First-principles data

Task: estimate the LAK on r2SCAN geometries result for an O atom (bonded to 2 Ga and 2 Zn; 2.75 Å from the defect) at interstitial H (charge +1; as a hydroxyl; nearest metals Zn at 2.3 Å, Zn at 2.3 Å, Zn at 2.5 Å, In at 2.6 Å and Ga at 2.9 Å) in amorphous InGaZnO$_4$ (a-InGaZnO$_4$) (remark: such values missed their lab check; a learned potential made the glass).
Answer: ¹⁷O quadrupolar coupling constant C_Q 2.74 MHz